{"compound": "(210)-oriented CsNaY3(O2)F9 surface", "space_group": "P1", "method": "r2SCAN+rVV10", "remark": "perhaps lowered by a distortion", "surface energy [J m-2]": 0.60}
{"compound": "ordered Rb0.75K0.25Te", "space_group": "Pbam", "method": "r2SCAN+rVV10", "shear elastic modulus [GPa]": 11, "elastic modulus [GPa]": 26}
{"compound": "Ba2InUS6", "space_group": "P21/c", "method": "r2SCAN meta-GGA", "compression modulus [GPa]": 46}
{"compound": "Li2Ca6Sc4O11", "space_group": "R3m", "system": "wavelength: 555, thickness: 200", "method": "r2SCAN, for the best-conducting or the mean polarisation", "lowest plasmon energy ħω_p (highest-conductivity or averaged polarization) [eV]": 1.45}
{"compound": "In3Ir4Sb3Te6", "space_group": "R3", "method": "r2SCAN meta-GGA", "volume [Å^3/atom]": 26.1}
{"compound": "(110)-oriented Mn7Ni4Al5 surface", "space_group": "P4mm", "method": "r2SCAN meta-GGA", "surface energy [J m-2]": 1.77}
{"compound": "hafnium orthosilicate", "space_group": "P6422", "experiment": "HfSiO4 (phase not stated): electronic permittivity 3.8", "method": "PBE0", "ε_inf": 2.36, "wavenumber of the lowest optical phonon at the Γ point [1/cm]": 19, "maximum zone-center phonon frequency with LO-TO splitting [1/cm]": 1126}
{"compound": "Ba4HfTi3O12", "space_group": "R3m", "method": "r2SCAN meta-GGA", "calculated energy band gap [eV]": 2.63}